Calculated properties

Within scalar-relativistic LDA, a pair of neutral Y and Pd atoms in vacuum (zero of energy at infinitely separated atoms, lowest electronic state obtained) (remark: not checked against measurements) is found to have an interaction potential at an internuclear distance of 0.3 Å of 10637.1 eV, an interaction potential at an internuclear distance of 0.35 Å of 7246.4 eV, an interaction potential at an internuclear distance of 0.4 Å of 5117.5 eV, an interaction potential at an internuclear distance of 0.45 Å of 3593.2 eV, an interaction potential at an internuclear distance of 0.5 Å of 2597.1 eV and an interaction potential at an internuclear distance of 0.6 Å of 1469.4 eV.
a pair of neutral S and Y atoms in vacuum (zero of energy at infinitely separated atoms, lowest electronic state obtained) was studied in scalar-relativistic MP2 (remark: not checked against measurements), where its interaction potential at an internuclear distance of 2 Å equals -4.385 eV.
Within scalar-relativistic ωB97M-V, an isolated pair of neutral Fe and Ni atoms (lowest electronic state found, relative to the separate atoms) (remark: not checked against measurements) is found to have an interaction potential at an internuclear distance of 0.6 Å of 594.1 eV, an interaction potential at an internuclear distance of 0.7 Å of 327.4 eV, an interaction potential at an internuclear distance of 0.8 Å of 190.0 eV, an interaction potential at an internuclear distance of 0.9 Å of 112.8 eV, an interaction potential at an internuclear distance of 1 Å of 67.61 eV and an interaction potential at an internuclear distance of 1.1 Å of 40.69 eV.
an isolated pair of neutral K and Mo atoms (lowest electronic state found, relative to the separate atoms) was studied in scalar-relativistic ωB97M-V (remark: not checked against measurements), where its interaction potential at an internuclear distance of 0.6 Å equals 831.0 eV, its interaction potential at an internuclear distance of 0.7 Å equals 508.0 eV, its interaction potential at an internuclear distance of 0.8 Å equals 314.5 eV, its interaction potential at an internuclear distance of 0.9 Å equals 194.4 eV, its interaction potential at an internuclear distance of 1 Å equals 124.8 eV and its interaction potential at an internuclear distance of 1.1 Å equals 82.47 eV.
a pair of neutral Sc and Nb atoms in vacuum (zero of energy at infinitely separated atoms, lowest electronic state obtained) was studied in scalar-relativistic PBE0 (remark: not checked against measurements), where its interaction potential at an internuclear distance of 1.2 Å equals 45.69 eV, its interaction potential at an internuclear distance of 1.3 Å equals 27.73 eV, its interaction potential at an internuclear distance of 1.4 Å equals 16.08 eV, its interaction potential at an internuclear distance of 1.5 Å equals 8.641 eV, its interaction potential at an internuclear distance of 1.6 Å equals 4.057 eV and its interaction potential at an internuclear distance of 1.8 Å equals 0.008 eV.
a pair of neutral Ca and Xe atoms in vacuum (zero of energy at infinitely separated atoms, lowest electronic state obtained) was studied in scalar-relativistic ωB97M-V (remark: not checked against measurements), where its interaction potential at an internuclear distance of 0.25 Å equals 11000.0 eV, its interaction potential at an internuclear distance of 0.3 Å equals 7134.4 eV, its interaction potential at an internuclear distance of 0.35 Å equals 4820.0 eV, its interaction potential at an internuclear distance of 0.4 Å equals 3394.6 eV, its interaction potential at an internuclear distance of 0.45 Å equals 2477.4 eV and its interaction potential at an internuclear distance of 0.5 Å equals 1854.1 eV.
an isolated pair of neutral Si and In atoms (lowest electronic state found, relative to the separate atoms) was studied in scalar-relativistic Hartree-Fock (remark: not checked against measurements), where its interaction potential at an internuclear distance of 1.2 Å equals 48.27 eV, its interaction potential at an internuclear distance of 1.3 Å equals 32.92 eV, its interaction potential at an internuclear distance of 1.4 Å equals 22.75 eV, its interaction potential at an internuclear distance of 1.5 Å equals 15.77 eV, its interaction potential at an internuclear distance of 1.6 Å equals 10.86 eV and its interaction potential at an internuclear distance of 1.8 Å equals 4.872 eV.
an isolated pair of neutral Br and Ag atoms (lowest electronic state found, relative to the separate atoms) was studied in scalar-relativistic ωB97M-V (remark: not checked against measurements), where its interaction potential at an internuclear distance of 0.7 Å equals 800.2 eV, its interaction potential at an internuclear distance of 0.8 Å equals 492.8 eV, its interaction potential at an internuclear distance of 0.9 Å equals 301.2 eV, its interaction potential at an internuclear distance of 1 Å equals 183.9 eV, its interaction potential at an internuclear distance of 1.1 Å equals 113.8 eV and its interaction potential at an internuclear distance of 1.2 Å equals 71.43 eV.
a pair of neutral In and Cs atoms in vacuum (zero of energy at infinitely separated atoms, lowest electronic state obtained) was studied in scalar-relativistic PBE0 (remark: not checked against measurements), where its interaction potential at an internuclear distance of 0.8 Å equals 760.2 eV, its interaction potential at an internuclear distance of 0.9 Å equals 483.4 eV, its interaction potential at an internuclear distance of 1 Å equals 308.3 eV, its interaction potential at an internuclear distance of 1.1 Å equals 200.4 eV, its interaction potential at an internuclear distance of 1.2 Å equals 133.6 eV and its interaction potential at an internuclear distance of 1.3 Å equals 91.35 eV.
a pair of neutral As and Ag atoms in vacuum (zero of energy at infinitely separated atoms, lowest electronic state obtained) was studied in scalar-relativistic Hartree-Fock (remark: not checked against measurements; the basis may hold a barely bound electron too tightly), where its interaction potential at an internuclear distance of 0.35 Å equals 6392.3 eV.
an isolated pair of neutral Ag and Hg atoms (lowest electronic state found, relative to the separate atoms) was studied in scalar-relativistic LDA (remark: not checked against measurements), where its interaction potential at an internuclear distance of 2.6 Å equals -0.682 eV.
Within scalar-relativistic ωB97M-V, a pair of neutral H and Rb atoms in vacuum (zero of energy at infinitely separated atoms, lowest electronic state obtained) (remark: not checked against measurements) is found to have an interaction potential at an internuclear distance of 0.25 Å of 484.8 eV, an interaction potential at an internuclear distance of 0.3 Å of 329.0 eV, an interaction potential at an internuclear distance of 0.35 Å of 236.2 eV, an interaction potential at an internuclear distance of 0.4 Å of 176.1 eV, an interaction potential at an internuclear distance of 0.45 Å of 134.1 eV and an interaction potential at an internuclear distance of 0.5 Å of 103.3 eV.
Within scalar-relativistic ωB97M-V, an isolated pair of neutral F and Kr atoms (lowest electronic state found, relative to the separate atoms) (remark: not checked against measurements) is found to have an interaction potential at an internuclear distance of 1 Å of 49.26 eV, an interaction potential at an internuclear distance of 1.1 Å of 30.30 eV, an interaction potential at an internuclear distance of 1.2 Å of 19.12 eV, an interaction potential at an internuclear distance of 1.3 Å of 12.33 eV, an interaction potential at an internuclear distance of 1.4 Å of 8.031 eV and an interaction potential at an internuclear distance of 1.5 Å of 5.205 eV.
a pair of neutral Cl and Fe atoms in vacuum (zero of energy at infinitely separated atoms, lowest electronic state obtained) was studied in scalar-relativistic CCSD(T) (remark: not checked against measurements), where its interaction potential at an internuclear distance of 0.2 Å equals 8445.4 eV, its interaction potential at an internuclear distance of 0.25 Å equals 5312.6 eV, its interaction potential at an internuclear distance of 0.3 Å equals 3475.1 eV, its interaction potential at an internuclear distance of 0.35 Å equals 2351.8 eV, its interaction potential at an internuclear distance of 0.4 Å equals 1633.5 eV and its interaction potential at an internuclear distance of 0.45 Å equals 1168.9 eV.
Within scalar-relativistic ωB97M-V, an isolated pair of neutral Zr and Bi atoms (lowest electronic state found, relative to the separate atoms) (remark: not checked against measurements) is found to have an interaction potential at an internuclear distance of 0.35 Å of 11118.2 eV, an interaction potential at an internuclear distance of 0.4 Å of 7656.2 eV, an interaction potential at an internuclear distance of 0.45 Å of 5363.6 eV, an interaction potential at an internuclear distance of 0.5 Å of 3849.4 eV, an interaction potential at an internuclear distance of 0.6 Å of 2133.9 eV and an interaction potential at an internuclear distance of 0.7 Å of 1257.0 eV.
Within scalar-relativistic r2SCAN, a pair of neutral B and Rh atoms in vacuum (zero of energy at infinitely separated atoms, lowest electronic state obtained) (remark: not checked against measurements) is found to have an interaction potential at an internuclear distance of 0.125 Å of 10303.9 eV, an interaction potential at an internuclear distance of 0.15 Å of 7461.0 eV, an interaction potential at an internuclear distance of 0.2 Å of 4399.7 eV, an interaction potential at an internuclear distance of 0.25 Å of 2820.4 eV, an interaction potential at an internuclear distance of 0.3 Å of 1860.8 eV and an interaction potential at an internuclear distance of 0.35 Å of 1263.6 eV.
a pair of neutral Ti and Au atoms in vacuum (zero of energy at infinitely separated atoms, lowest electronic state obtained) was studied in scalar-relativistic Hartree-Fock (remark: not checked against measurements), where its interaction potential at an internuclear distance of 0.7 Å equals 723.4 eV, its interaction potential at an internuclear distance of 0.8 Å equals 422.3 eV, its interaction potential at an internuclear distance of 0.9 Å equals 255.9 eV, its interaction potential at an internuclear distance of 1 Å equals 160.0 eV, its interaction potential at an internuclear distance of 1.1 Å equals 102.1 eV and its interaction potential at an internuclear distance of 1.2 Å equals 66.19 eV.
Within scalar-relativistic Hartree-Fock, a pair of neutral C and Pt atoms in vacuum (zero of energy at infinitely separated atoms, lowest electronic state obtained) (remark: not checked against measurements) is found to have an interaction potential at an internuclear distance of 0.2 Å of 7371.4 eV, an interaction potential at an internuclear distance of 0.25 Å of 4534.6 eV, an interaction potential at an internuclear distance of 0.3 Å of 2969.0 eV, an interaction potential at an internuclear distance of 0.35 Å of 2001.9 eV, an interaction potential at an internuclear distance of 0.4 Å of 1387.6 eV and an interaction potential at an internuclear distance of 0.45 Å of 990.4 eV.
Within scalar-relativistic LDA, a pair of neutral Ge and Rb atoms in vacuum (zero of energy at infinitely separated atoms, lowest electronic state obtained) (remark: not checked against measurements) is found to have an interaction potential at an internuclear distance of 0.3 Å of 7661.3 eV, an interaction potential at an internuclear distance of 0.35 Å of 5137.1 eV, an interaction potential at an internuclear distance of 0.4 Å of 3588.7 eV, an interaction potential at an internuclear distance of 0.45 Å of 2556.5 eV, an interaction potential at an internuclear distance of 0.5 Å of 1873.3 eV and an interaction potential at an internuclear distance of 0.6 Å of 1063.8 eV.
a pair of neutral Sc and Ag atoms in vacuum (zero of energy at infinitely separated atoms, lowest electronic state obtained) was studied in scalar-relativistic PBE0 (remark: not checked against measurements), where its interaction potential at an internuclear distance of 1.2 Å equals 52.41 eV, its interaction potential at an internuclear distance of 1.3 Å equals 34.27 eV, its interaction potential at an internuclear distance of 1.4 Å equals 22.39 eV, its interaction potential at an internuclear distance of 1.5 Å equals 14.49 eV, its interaction potential at an internuclear distance of 1.6 Å equals 9.318 eV and its interaction potential at an internuclear distance of 1.8 Å equals 3.594 eV.
a pair of neutral Ar and W atoms in vacuum (zero of energy at infinitely separated atoms, lowest electronic state obtained) was studied in scalar-relativistic LDA (remark: not checked against measurements; lacks spin-orbit coupling, which matters here), where its interaction potential at an internuclear distance of 1.6 Å equals 10.72 eV, its interaction potential at an internuclear distance of 1.8 Å equals 4.295 eV, its interaction potential at an internuclear distance of 2 Å equals 1.714 eV, its interaction potential at an internuclear distance of 2.2 Å equals 0.804 eV, its interaction potential at an internuclear distance of 2.4 Å equals 0.384 eV and its interaction potential at an internuclear distance of 2.6 Å equals 0.111 eV.
Within scalar-relativistic LDA, a pair of neutral Li and Hf atoms in vacuum (zero of energy at infinitely separated atoms, lowest electronic state obtained) (remark: not checked against measurements; lacks spin-orbit coupling, which matters here) is found to have an interaction potential at an internuclear distance of 1.3 Å of 7.745 eV, an interaction potential at an internuclear distance of 1.4 Å of 5.042 eV, an interaction potential at an internuclear distance of 1.5 Å of 3.323 eV, an interaction potential at an internuclear distance of 1.6 Å of 2.195 eV, an interaction potential at an internuclear distance of 1.8 Å of 0.868 eV and an interaction potential at an internuclear distance of 2 Å of -0.057 eV.
Within scalar-relativistic Hartree-Fock, a pair of neutral O and W atoms in vacuum (zero of energy at infinitely separated atoms, lowest electronic state obtained) (remark: not checked against measurements; lacks spin-orbit coupling, which matters here) is found to have an interaction potential at an internuclear distance of 1.4 Å of 1.096 eV and an interaction potential at an internuclear distance of 1.5 Å of -1.151 eV.
Within scalar-relativistic r2SCAN, an isolated pair of neutral C and Bi atoms (lowest electronic state found, relative to the separate atoms) (remark: not checked against measurements; lacks spin-orbit coupling, which matters here) is found to have an interaction potential at an internuclear distance of 1.4 Å of 7.650 eV, an interaction potential at an internuclear distance of 1.5 Å of 2.970 eV, an interaction potential at an internuclear distance of 1.6 Å of 0.060 eV, an interaction potential at an internuclear distance of 1.8 Å of -2.538 eV and an interaction potential at an internuclear distance of 2 Å of -2.978 eV.